monoclinic Ag3Zn2F8 in C2/m, monoclinic was studied in HSE06 hybrid DFT, where its magnitude of the largest Ag magnetic moment within atomic spheres equals 0.31 Bohr magnetons and its magnitude of the largest F magnetic moment within atomic spheres equals 0.12 Bohr magnetons.
rhombohedral Fe3Co8Ga5 in R-3m, rhombohedral was studied in r2SCAN meta-GGA, where its formation enthalpy equals -0.23 eV/atom.
Within r2SCAN meta-GGA, monoclinic SrAuSn2 in P2_1/m, monoclinic is found to have a dNN(Au–Sn) of 2.68 Å and a dNN(Sr–Au) of 3.42 Å.
Na2Mg(H2P2O7)2·4H2O in P21/m was studied in r2SCAN+rVV10 shifted to the HSE06 gap, where its direct absorption onset at α = 1 μm⁻¹ equals 7.92 eV, its calculated absorption threshold measured from the band-gap energy equals 0.58 eV, its direct absorption onset at α = 10 μm⁻¹ equals 9.34 eV, its absorption coefficient at 589 nm from direct transitions equals 0.00 per μm and its theoretical maximum power conversion efficiency of a 0.5 μm thick solar cell from direct absorption equals 0.0 %.